First-principles data

Task: estimate the OFR2 result for Ag7Al (space group #123) (remark: doubtful).
Answer: density of states within about 0.4 eV of the Fermi level 0.301 states/eV per atom

Q: What does SevenNet-l3i5+D3(BJ) (machine-learned potential) give for BaPtSr (space group #216)?
A: The bulk modulus is 32 GPa.

Q: What does WC give for the (010) surface of V5MnRu6 (space group Cmmm) (18.9 Å film) (remark: not the ground state; doubtful: it includes the strain energy of another functional's geometry)?
A: The surface energy is 2.91 J/m2.

Task: estimate the r²SCAN+rVV10 result for Ga substituting for Si in a sheet of SiS2 (11.1% Ga) (remark: doubtful).
Answer: net spin moment of the cell 0.500 μB and largest spin moment on one atom 0.039 μB

Task: estimate the r²SCAN result for a neutral Li interstitial in Y3CuSiSe7 (space group P63) (24-atom cell, from the pure elements).
Answer: formation energy 0.70 eV

Task: estimate the GGA-PBEsol result for RuV3 (space group #63).
Answer: density of states within about 0.4 eV of the Fermi level 0.681 states/eV per atom

Q: What does r²SCAN+SOC give for AuGeP2(110) (space group #122) (3.9 Å thin film)?
A: The density of states within about 0.2 eV of the Fermi level is 0.642 states/eV per atom.

Q: What does vdW-DF-cx give for a film, in (100) orientation, of La2PdRh2 (ca. 9 Å thick, in the ordered crystal's own setting)?
A: The work function is 2.64 eV.

Q: What does GGA-PBEsol give for a neutral Ta-site vacancy in Sn4TaTi (space group #140) (supercell size: 24 atoms, reference: pure elements) (remark: doubtful)?
A: The formation energy is 1.02 eV.

Task: estimate the HSE result for ordered Mg0.4Cd0.2Zn0.4Se (space group #44).
Answer: calculated smallest direct gap 2.395 eV

Task: estimate the MS-B86bl result for H6LiNa2Rh (space group #225).
Answer: calculated smallest direct gap 3.513 eV

Q: What does HSE give for AlPt5(10-10) (space group #189) (16.6 Å thin film)?
A: The work function is 5.25 eV.